First-principles data

Crystal  Symmetry  System  Functional  Remark  Result
C₁₀H₁₅N₃S₈  No. 1  -  SevenNet-0+D3(BJ) (machine-learned potential)  -  G_VRH 5.47 GPa; polycrystalline Young's modulus (Hill) 14.66 GPa; Voigt-Reuss-Hill Poisson ratio ν_VRH 0.340
Mg₃Pt₂In₂  No. 166  -  MACE-MPA-0 (machine-learned potential)  -  G_VRH 12.93 GPa; polycrystalline Young's modulus (Hill) 36.68 GPa; second-order elastic constant C11 124.2 GPa; second-order elastic constant C12 108.9 GPa; second-order elastic constant C13 28.97 GPa; second-order elastic constant C33 113.7 GPa
Ti₅MoCu₄  No. 123  -  MACE-MPA-0 (machine-learned potential)  -  G_VRH 41.66 GPa; polycrystalline Young's modulus (Hill) 112.4 GPa; second-order elastic constant C11 171.4 GPa; second-order elastic constant C12 120.4 GPa; second-order elastic constant C13 105.0 GPa; second-order elastic constant C33 132.3 GPa
La₂PtNi₃  No. 166  -  MACE-MPA-0 (machine-learned potential)  -  G_VRH 29.09 GPa; polycrystalline Young's modulus (Hill) 79.85 GPa; second-order elastic constant C11 152.3 GPa; second-order elastic constant C12 84.76 GPa; second-order elastic constant C13 81.05 GPa; second-order elastic constant C33 141.3 GPa
MnCo₂Ni  No. 119  -  SevenNet-l3i5 (machine-learned potential)  -  G_VRH 83.08 GPa; polycrystalline Young's modulus (Hill) 217.4 GPa; second-order elastic constant C11 252.5 GPa; second-order elastic constant C12 138.6 GPa; second-order elastic constant C13 173.9 GPa; second-order elastic constant C33 223.4 GPa
NiCr2SnO6  R3  -  SevenNet-0 (machine-learned potential)  -  G_VRH 65.41 GPa; polycrystalline Young's modulus (Hill) 173.8 GPa; second-order elastic constant C11 266.5 GPa; second-order elastic constant C12 143.8 GPa; second-order elastic constant C13 120.1 GPa; second-order elastic constant C33 226.5 GPa
BaCaMo2O8  I-4  -  PBEsol  -  G_VRH 27.62 GPa; polycrystalline Young's modulus (Hill) 73.25 GPa; second-order elastic constant C11 114.3 GPa; second-order elastic constant C12 58.76 GPa; second-order elastic constant C13 48.24 GPa
La₃TiAl₂O₉  No. 164  -  MACE-MPA-0 (machine-learned potential)  -  G_VRH 104.7 GPa; polycrystalline Young's modulus (Hill) 266.6 GPa; second-order elastic constant C11 344.5 GPa; second-order elastic constant C12 125.6 GPa; second-order elastic constant C13 118.7 GPa; second-order elastic constant C33 349.3 GPa
Sc3Te4  C2/m  -  PET-OMat-S (machine-learned potential)  -  G_VRH 26.87 GPa; polycrystalline Young's modulus (Hill) 66.45 GPa; Voigt-Reuss-Hill Poisson ratio ν_VRH 0.237; vL (polycrystal) 3.842 km/s; speed of sound (shear waves, polycrystal) 2.257 km/s; Debye temperature ΘD from the average sound velocity 242.4 K
Ba₂Pd₃  No. 166  -  MACE-MPA-0 (machine-learned potential)  -  G_VRH 11.89 GPa; polycrystalline Young's modulus (Hill) 32.26 GPa; second-order elastic constant C11 63.14 GPa; second-order elastic constant C12 40.69 GPa; second-order elastic constant C13 26.45 GPa; second-order elastic constant C33 40.33 GPa
MnFePt3Ni3  C2/m  -  SevenNet-0 (machine-learned potential)  -  G_VRH 62.43 GPa; polycrystalline Young's modulus (Hill) 165.8 GPa; Voigt-Reuss-Hill Poisson ratio ν_VRH 0.328; vL (polycrystal) 4.212 km/s; speed of sound (shear waves, polycrystal) 2.131 km/s; Debye temperature ΘD from the average sound velocity 301.2 K
Ba₄SbTe₂Cl  No. 139  -  r²SCAN  -  G_VRH 16.61 GPa; polycrystalline Young's modulus (Hill) 41.54 GPa; second-order elastic constant C11 71.54 GPa; second-order elastic constant C12 8.74 GPa; second-order elastic constant C13 8.98 GPa
YTiAu6  P1  P1 order with 67% unlike pairs  PET-OMat-S (machine-learned potential)  -  G_VRH 34.73 GPa; polycrystalline Young's modulus (Hill) 94.79 GPa; Γ-point frequency of the computational cell's topmost phonon branch 197.2 1/cm; energy relative to the ordered Pmm2 structure 7.375 meV/atom; Voigt-Reuss-Hill Poisson ratio ν_VRH 0.365; vL (polycrystal) 3.337 km/s
MgHgS₂  No. 156  -  MACE-MPA-0+D3(BJ) (machine-learned potential)  -  G_VRH 12.76 GPa; polycrystalline Young's modulus (Hill) 35.59 GPa; second-order elastic constant C11 77.95 GPa; second-order elastic constant C12 52.36 GPa; second-order elastic constant C13 40.21 GPa; second-order elastic constant C33 83.78 GPa
LiC₂N₃  No. 63  -  rVV10  -  G_VRH 17.06 GPa; polycrystalline Young's modulus (Hill) 44.02 GPa; Voigt-Reuss-Hill Poisson ratio ν_VRH 0.290
vanadium arsenide  No. 109  -  GAM  -  G_VRH 94.49 GPa; polycrystalline Young's modulus (Hill) 233.3 GPa; second-order elastic constant C11 235.4 GPa; second-order elastic constant C12 150.4 GPa; second-order elastic constant C13 89.32 GPa; second-order elastic constant C33 206.6 GPa
Fe₂Ir₅  No. 71  -  MACE-MPA-0 (machine-learned potential)  not the ground state  G_VRH 172.2 GPa; polycrystalline Young's modulus (Hill) 436.6 GPa; Voigt-Reuss-Hill Poisson ratio ν_VRH 0.268; vL (polycrystal) 5.430 km/s; speed of sound (shear waves, polycrystal) 3.058 km/s; Debye temperature ΘD from the average sound velocity 422.1 K
TiBi2ScO6  R3  -  MACE-MPA-0 (machine-learned potential)  doubtful: it relaxed to a cell whose proportions differ from the given one's by over 8%  G_VRH 36.84 GPa; polycrystalline Young's modulus (Hill) 96.33 GPa; second-order elastic constant C11 179.7 GPa; second-order elastic constant C12 90.18 GPa; second-order elastic constant C13 37.58 GPa; second-order elastic constant C33 107.0 GPa
CaCoNiGe₂  No. 119  -  PET-OMat-S (machine-learned potential)  -  G_VRH 38.07 GPa; polycrystalline Young's modulus (Hill) 99.56 GPa; second-order elastic constant C11 138.1 GPa; second-order elastic constant C12 35.69 GPa; second-order elastic constant C13 76.11 GPa; second-order elastic constant C33 134.3 GPa
Ag₅Si₃  No. 12  -  PET-OMAD-S (machine-learned potential)  -  G_VRH 26.74 GPa; polycrystalline Young's modulus (Hill) 73.78 GPa; Voigt-Reuss-Hill Poisson ratio ν_VRH 0.380; vL (polycrystal) 4.208 km/s; speed of sound (shear waves, polycrystal) 1.854 km/s; Debye temperature ΘD from the average sound velocity 244.1 K
HfTi₄W₅  No. 123  -  SevenNet-0 (machine-learned potential)  -  G_VRH 39.37 GPa; polycrystalline Young's modulus (Hill) 111.0 GPa; second-order elastic constant C11 265.4 GPa; second-order elastic constant C12 171.3 GPa; second-order elastic constant C13 187.4 GPa; second-order elastic constant C33 227.4 GPa
CaTiSeO₆  No. 149  -  r²SCAN  -  G_VRH 57.49 GPa; polycrystalline Young's modulus (Hill) 148.6 GPa; second-order elastic constant C11 271.3 GPa; second-order elastic constant C12 130.0 GPa; second-order elastic constant C13 59.83 GPa
FrCs₂Ag₃Sb₂  No. 166  -  BEEF-vdW  -  G_VRH 5.93 GPa; polycrystalline Young's modulus (Hill) 15.51 GPa; second-order elastic constant C11 21.39 GPa; second-order elastic constant C12 6.97 GPa; second-order elastic constant C13 9.84 GPa
Sc₂Pd₆B  No. 225  -  SevenNet-0 (machine-learned potential)  -  G_VRH 30.80 GPa; polycrystalline Young's modulus (Hill) 86.51 GPa; second-order elastic constant C11 205.1 GPa; second-order elastic constant C12 124.3 GPa; second-order elastic constant C44 25.65 GPa; Voigt-Reuss-Hill Poisson ratio ν_VRH 0.405